## c-BN, oxygen-oxygen pair (O<sub>N</sub>–O<sub>N</sub>), charge 0, atom: B with 1 O at 1.49 Å, 2 N at 1.58 Å and 1 B at 1.72 Å, 1.5 Å from the defect
HSE06 ΔSCF on r²SCAN geometries results
remark: such values missed their lab check, which had only other elements
core-level B 1s binding-energy shift (relative to the perfect crystal): -1.28 eV